Computed values

## ScCrO4 in Cmcm
HSE06 results
net moment: 0.2 μB/atom

## orthorhombic SnEu2SeTe2 in Immm
N12 results
net moment: 2.3 μB/atom